Simulation summary

4H-CSi, Tiᵢ, 4H polytype, charge +1, spin 3/2, about C3v symmetry, nucleus: C with 4 Si at 1.88 to 1.89 Å, 5.0 Å from the atom with the most spin, mean of 3 alike by PBEsol on HSE06 geometries => A_iso(¹³C) 5.96 MHz, dipolar ¹³C hyperfine coupling constant T (A∥ = a_iso + 2T) 0.28 MHz, local spin population from Voronoi analysis 0.010 electrons